DFT results

Crystal & Case & Functional & Remark & Vertical 0 → +1 transition level above the valence band maximum of orthorhombic HfO$_{2}$ [eV] & Franck-Condon shift in the final state of the 0 → +1 charge transition [eV] & Mass-weighted displacement ΔQ between charge states +1 and 0 [amu^½ Å] \\
\hline
H_i near the o-HfO$_{2}$(100)/a-Al$_{2}$O$_{3}$ interface & z = 3.5 Å into a-Al$_{2}$O$_{3}$ (z = 0 at interface 1), nearest bonded atoms 1 O at q = +1 and 2 Al at q = -1 & DFT-HSE06 & one site in one model; a metastable level; its depth differs with its charge; this method missed its lab check; includes rebonding & 0.52 & 5.24 & 8.2 \\